Simulation summary

When the elementary step SiH4(ads) + Br(ads) → SiH3(ads) + HBr(ads) on tetragonal MoSi2(112) (Si termination) precovered with 6.5 Br nm⁻² (surface cell area 1.24 nm²) is calculated with rev-vdW-DF2 (remark: this method missed its lab check on clean surfaces' barriers; the layer has a lower arrangement that the search missed; the surface itself rearranges; the layer rearranges into a higher form than its reference, and a lower one may exist), the difference in gas-referenced transition-state energy between the covered and clean surfaces (covered − clean) is 1.29 eV.
We ran r2SCAN+rVV10 on hexafluoroacetylacetone (enol) adsorbed on hydroxylated monoclinic HfO2(-111), with 2.3 terminal OH, 2.3 bridging OH and 2.3 H2O per nm² (adsorbed without dissociation, 0.76/nm²) (remark: not checked against measurements; at best metastable, as a reacted form is lower in r2SCAN+rVV10; a bond of the surface opens) and found that its adsorbate binding energy E_b (more negative = stronger binding) is -0.93 eV.